First-principles data

Mo2PtAg (space group Pmm2) was studied in MACE-MPA-0 (machine-learned potential), where its cell volume per atom equals 15.8 Å³/atom.

Within PBE, PdNiGeSi (space group Pm, no. 6) is found to have a cell volume per atom of 14.4 Å³/atom.